With r2SCAN+rVV10, we obtain for a free-standing (111) film of 2 cation layers cut from monoclinic (P21/c) Hf0.5Zr0.5O2 (Hf and Zr in alternate planes, with 4 H2O taken up on each face per 49 Å² cell) (remark: not checked against measurements; sensitive to the arrangement of H) a mean bond length of O bound to 3 cations (at the face with the higher vacuum level) of 2.11 Å, a mean Bader charge of O bound to 3 cations (at the face with the higher vacuum level) of -1.31 e, a mean bond length of O bound to 4 cations (at the face with the higher vacuum level) of 2.19 Å, a mean Bader charge of O bound to 4 cations (at the face with the higher vacuum level) of -1.35 e, a mean bond length of OH bound to 1 cation (at the face with the higher vacuum level) of 2.11 Å and a mean Bader charge of OH bound to 1 cation (at the face with the higher vacuum level) of -0.69 e. With r2SCAN+rVV10, we obtain for a free-standing (001) film of 6 cation layers cut from monoclinic (P21/c) HfO2 (with 2 × (O added as a peroxide) on each face per 26 Å² cell) (remark: not checked against measurements) a mean bond length of O bound to 3 cations (at the surface) of 2.05 Å, a mean Bader charge of O bound to 3 cations (at the surface) of -1.28 e, a mean bond length of O bound to 4 cations (at the surface) of 2.23 Å, a mean Bader charge of O bound to 4 cations (at the surface) of -1.36 e, a mean bond length of peroxide O bound to 1 cation (at the surface) of 2.01 Å and a mean Bader charge of peroxide O bound to 1 cation (at the surface) of -0.52 e. Calculations on a vacuum-separated ZrO$_{2}$ (100) slab containing 8 cation planes and constructed from the tetragonal structure (space group P42/nmc) (indices based on a 3.6 × 3.6 × 5.2 Å unit cell, F substituted for 3 O per 37 Å² on each face, 2 F per O removed) with r2SCAN+rVV10 (remark: not checked against measurements; it may have no barrier to the lower form; only metastable) yield a mean bond length of O bound to 3 cations (at the face with the lower vacuum level) of 2.06 Å and a mean Bader charge of O bound to 3 cations (at the face with the lower vacuum level) of -1.30 e.